## SrZnSb$_2$ (I4/mmm, No. 139)
r2SCAN+rVV10 results
solar absorptance α$_s$ (flat surface): 52 %
Q$_{LSP}$ (−ε′/ε″) at 532 nm: 0.00
spectral reflectance at 532 nm: 33 %
luminous transmittance in daylight (10 nm film): 51 %
reflectance contrast between polarisations at 532 nm: 7 points

## NaTaS2 (P63/mmc)
DFT-r2SCAN results
crystal density: 6.33 g/cc
cohesion energy: 5.10 eV per atom

## NaAuS$_2$ (Amm2, No. 38)
DFT-r2SCAN results
ε(0): 10.3

## AlSbO$_4$ (I$\bar{4}$, No. 82)
r2SCAN+rVV10 results
volume per atom: 18.4 Å3/atom

## KAcPo$_2$ (P$\bar{3}$m1, No. 164)
r2SCAN+rVV10 results
crystal density: 6.46 g/cc
decomposition energy (negative if stable): 42 meV atom⁻¹
cohesion energy: 3.87 eV per atom

## GaF$_2$ (Cmc2$_1$, No. 36)
DFT-r2SCAN results
crystal density: 4.35 g/cc
decomposition energy (negative if stable): 146 meV atom⁻¹
cohesion energy: 3.97 eV per atom

## SrMgAsH (P3m1, No. 156), temperature: 600, doping: 20
DFT-r2SCAN results
thermoelectric power factor (PF) along the most favourable axis divided by that of an untextured polycrystal, for electrons: 1.35

## BiAuO$_2$ (C2/m, No. 12)
DFT-r2SCAN results
remark: without LO-TO splitting
ω$_{max}$(Γ): 633 cm⁻¹

## Sr$_4$NiPdCu$_2$ (Pm, No. 6)
linear response in r2SCAN results
electron-phonon coupling constant λ (r2SCAN): 0.16

## BeGeF6 (R-3)
DFT-r2SCAN results
crystal density: 4.15 g/cc
decomposition energy (negative if stable): 43 meV atom⁻¹
cohesion energy: 4.48 eV per atom

## TlCuThSe$_3$ (Cmcm, No. 63)
r2SCAN, of the electrons alone, at long wavelengths results
optical anisotropy Δn: 0.264
refractive index n: 2.785

## 3R-CuAlO$_2$
r2SCAN, under hydrostatic pressure results
bulk modulus under hydrostatic pressure: 181 GPa